First-principles data

Compound, Space group, System, Theory, Remark, Average v_F [10⁵ m/s]
TiSe, P63/mmc, -, HSE06, doubtful, 3.667
AgInBi, R3m, -, r2SCAN+rVV10, doubtful, 10.55
NiAs-type ScTe, -, +2.25% shear deformation between [1-100] and [11-20], r2SCAN, doubtful, 2.981
NbAu2, P6/mmm, "-4.5% biaxial strain parallel to (11-20), zero out-of-plane strain", r2SCAN, doubtful, 6.490